Computed values

amorphous In-Ga-Zn oxide (In:Ga:Zn = 3:2:1), Ga atom (bonded to 4 O; 3.48 Å from the defect) at an O vacancy holding one H (charge -1; as H on metal; the missing O was bonded to 1 In, 2 Ga and 1 Zn; nearest metals Ga at 1.8 Å, In at 1.9 Å, Ga at 2.3 Å, Zn at 2.3 Å and Ga at 3.5 Å) by r2SCAN meta-GGA (remark: such values missed their lab check; a learned potential made the glass; metals trap two of the electrons, and in HSE06 such forms are almost never as stable as charge +1) -> ⁷¹Ga quadrupolar coupling constant C_Q -11.5 MHz, quadrupolar asymmetry parameter η_Q 0.84
non-crystalline In-Ga oxide of metal composition In:Ga = 1:5, Ga atom (bonded to 4 O; 3.13 Å from the defect) at interstitial H (charge -1; as a hydroxyl; nearest metals Ga at 2.6 Å, Ga at 2.7 Å, Ga at 2.8 Å, Ga at 2.9 Å and Ga at 3.0 Å) by r2SCAN meta-GGA (remark: such values missed their lab check; a learned potential made the glass; metals trap two of the electrons, and in HSE06 such forms are almost never as stable as charge +1; includes a lasting rearrangement of the glass) -> ⁷¹Ga quadrupolar coupling constant C_Q 15.3 MHz, quadrupolar asymmetry parameter η_Q 0.76
amorphous In-Ga oxide (In:Ga = 1:2), Ga atom (bonded to 5 O at 1.87 to 2.12 Å) (the higher in coupling of 2 such), defect-free, quenched sample 3 by LAK on r2SCAN geometries (remark: such values missed their lab check; a learned potential made the glass) -> ⁷¹Ga quadrupolar coupling constant C_Q -12.6 MHz
amorphous Ga-Zn oxide (Ga:Zn = 1:1), Ga atom (bonded to 4 O; 3.84 Å from the defect) at an O vacancy holding one H (charge +1; as H on metal; the missing O was bonded to 1 Ga and 3 Zn; nearest metals Zn at 2.0 Å, Zn at 2.0 Å, Ga at 2.1 Å, Zn at 2.1 Å and Ga at 3.2 Å) by HSE06 on r2SCAN geometries (remark: such values missed their lab check; a learned potential made the glass) -> ⁷¹Ga quadrupolar coupling constant C_Q -14.3 MHz
a-Ga2O3, Ga atom (bonded to 4 O; 2.94 Å from the defect) at interstitial H (charge -1; as a hydroxyl; nearest metals Ga at 2.4 Å, Ga at 2.5 Å, Ga at 2.7 Å, Ga at 2.7 Å and Ga at 2.8 Å) by HSE06 on r2SCAN geometries (remark: such values missed their lab check; a learned potential made the glass; metals trap two of the electrons; the sign means little, as η is near 1) -> ⁷¹Ga quadrupolar coupling constant C_Q 20.7 MHz
amorphous InGaZnO4 generated with a cooling rate of 3 K/ps, Ga atom (neighbours O at 1.80, 1.83 and 1.83 Å; H at 1.70 Å; nearest metal Zn at 3.16 Å; 1.7 Å from the defect) at an O vacancy holding one H (charge +1; as H on metal; the missing O was bonded to 1 In, 1 Ga and 1 Zn; nearest metals Ga at 1.9 Å, Zn at 1.9 Å, In at 2.2 Å, Ga at 3.5 Å and Ga at 3.5 Å) by HSE06 on r2SCAN geometries (remark: such values missed their lab check; a learned potential made the glass) -> ⁷¹Ga quadrupolar coupling constant C_Q 13.2 MHz, quadrupolar asymmetry parameter η_Q 0.63
non-crystalline Ga-Zn oxide of metal composition Ga:Zn = 5:1, Ga atom (bonded to 4 O; 2.92 Å from the defect) at an O vacancy holding two H (charge 0; as two H on metals; the missing O was bonded to 3 Ga; nearest metals Ga at 1.7 Å, Ga at 1.9 Å, Ga at 2.0 Å, Ga at 3.2 Å and Zn at 3.2 Å) by r2SCAN meta-GGA (remark: such values missed their lab check; a learned potential made the glass; includes a lasting rearrangement of the glass) -> ⁷¹Ga quadrupolar coupling constant C_Q 26.7 MHz, quadrupolar asymmetry parameter η_Q 0.47
a-In–Ga–Zn–O with cation ratio In:Ga:Zn = 2:3:1, Ga atom (neighbours O at 1.81, 1.83, 1.83 and 1.84 Å; nearest metal In at 2.94 Å; 3.94 Å from the defect) at an O vacancy (charge +2; the missing O was bonded to 1 In and 2 Ga; nearest metals Ga at 2.2 Å, In at 2.2 Å, Ga at 2.8 Å, Zn at 3.0 Å and In at 3.1 Å) by LAK on r2SCAN geometries (remark: such values missed their lab check; a learned potential made the glass) -> ⁷¹Ga quadrupolar coupling constant C_Q -15.2 MHz, quadrupolar asymmetry parameter η_Q 0.52
amorphous In-Ga-Zn oxide (In:Ga:Zn = 1:4:1), Ga atom (bonded to 5 O; to 6 O without the defect; 2.43 Å from the defect) at an O vacancy (charge +2; the missing O was bonded to 3 Ga; nearest metals Ga at 2.4 Å, Ga at 2.7 Å, Ga at 2.9 Å, Ga at 3.3 Å and Ga at 3.5 Å) by HSE06 on r2SCAN geometries (remark: such values missed their lab check; a learned potential made the glass) -> ⁷¹Ga quadrupolar coupling constant C_Q 19.5 MHz
non-crystalline In-Ga oxide of metal composition In:Ga = 1:1, Ga atom (bonded to 4 O; 3.92 Å from the defect) at an O vacancy holding two H (charge 0; as two H on metals; the missing O was bonded to 2 In and 2 Ga; nearest metals Ga at 2.2 Å, Ga at 2.2 Å, In at 2.3 Å, In at 2.8 Å and In at 3.4 Å) by r2SCAN meta-GGA (remark: such values missed their lab check; a learned potential made the glass) -> ⁷¹Ga quadrupolar coupling constant C_Q 23.3 MHz, quadrupolar asymmetry parameter η_Q 0.55
non-crystalline In-Ga oxide of metal composition In:Ga = 3:1, Ga atom (bonded to 4 O; 3.90 Å from the defect) at an O vacancy holding one H (charge +1; as H on metal; the missing O was bonded to 3 In and 1 Ga; nearest metals In at 2.1 Å, Ga at 2.2 Å, In at 2.2 Å, In at 2.5 Å and In at 3.4 Å) by LAK on r2SCAN geometries (remark: such values missed their lab check; a learned potential made the glass) -> ⁷¹Ga quadrupolar coupling constant C_Q -15.4 MHz
amorphous Ga-Zn oxide (Ga:Zn = 2:1), Ga atom (bonded to 4 O at 1.81 to 1.86 Å), defect-free, quenched sample 6 by LAK on r2SCAN geometries (remark: such values missed their lab check; a learned potential made the glass) -> ⁷¹Ga quadrupolar coupling constant C_Q 18.5 MHz
non-crystalline Ga-Zn oxide of metal composition Ga:Zn = 1:2, Ga atom (bonded to 4 O at 1.80 to 1.88 Å) (the 3rd highest in coupling of 3 such), undefected host, quenched structure no. 4 by LAK on r2SCAN geometries (remark: such values missed their lab check; a learned potential made the glass) -> ⁷¹Ga quadrupolar coupling constant C_Q -11.3 MHz
amorphous In-Ga-Zn oxide (In:Ga:Zn = 1:3:6), Ga atom (with a share of the trapped electrons; neighbours O at 1.84, 1.85 and 1.86 Å; nearest metal Ga at 2.43 Å; 1.61 Å from the defect) at an O vacancy (charge 0; the missing O was bonded to 2 Ga and 1 Zn; nearest metals Ga at 1.5 Å, Ga at 1.6 Å, Zn at 2.4 Å, Ga at 3.3 Å and Zn at 3.5 Å) by HSE06 on r2SCAN geometries (remark: such values missed their lab check; a learned potential made the glass) -> ⁷¹Ga quadrupolar coupling constant C_Q -16.2 MHz, quadrupolar asymmetry parameter η_Q 0.38
a-In–Ga–Zn–O with cation ratio In:Ga:Zn = 1:2:1, Ga atom (bonded to 4 O at 1.81 to 1.88 Å) (the 3rd highest in coupling of 3 such), undefected host, quenched structure no. 6 by LAK on r2SCAN geometries (remark: such values missed their lab check; a learned potential made the glass; the sign means little, as η is near 1) -> ⁷¹Ga quadrupolar coupling constant C_Q -16.9 MHz
a-In–Ga–Zn–O with cation ratio In:Ga:Zn = 2:1:1, Ga atom (bonded to 5 O; 2.42 Å from the defect) at an O vacancy (charge +2; the missing O was bonded to 2 In, 1 Ga and 1 Zn; nearest metals In at 2.1 Å, Ga at 2.4 Å, In at 2.7 Å, Zn at 2.7 Å and In at 3.5 Å) by HSE06 on r2SCAN geometries (remark: such values missed their lab check; a learned potential made the glass) -> ⁷¹Ga quadrupolar coupling constant C_Q -21.2 MHz
a-In–Ga–Zn–O with cation ratio In:Ga:Zn = 10:1:1, Ga atom (bonded to 4 O; 3.66 Å from the defect) at an O vacancy holding two H (charge 0; as two H on metals; the missing O was bonded to 3 In and 1 Ga; nearest metals Ga at 1.8 Å, In at 2.3 Å, In at 2.4 Å, In at 2.5 Å and In at 3.6 Å) by LAK on r2SCAN geometries (remark: such values missed their lab check; a learned potential made the glass; includes a lasting rearrangement of the glass) -> ⁷¹Ga quadrupolar coupling constant C_Q 12.7 MHz
a-In–Ga–Zn–O with cation ratio In:Ga:Zn = 1:1:2, Ga atom (bonded to 4 O; 3.18 Å from the defect) at an O vacancy holding one H (charge -1; as H on metal; the missing O was bonded to 1 In, 1 Ga and 1 Zn; nearest metals Ga at 1.7 Å, In at 2.2 Å, Zn at 2.4 Å, Zn at 3.1 Å and Zn at 3.2 Å) by r2SCAN meta-GGA (remark: such values missed their lab check; a learned potential made the glass; it may ionize in a larger cell; metals trap two of the electrons, and in HSE06 such forms are almost never as stable as charge +1) -> ⁷¹Ga quadrupolar coupling constant C_Q -15.1 MHz, quadrupolar asymmetry parameter η_Q 0.65